DFT results

According to PET-OMAD-S+D3(BJ) (machine-learned potential), HfZrO4 in Cmmm (+1% uniaxial strain along [001]) has a cell volume per atom of 12.4 Å³/atom. According to PET-OMAD-S (machine-learned potential), B2 RuTi in Pm-3m, cubic (-2.4% biaxial strain in the (001) plane) (remark: without LO-TO splitting) has an ω_max(Γ) of 235 cm^-1.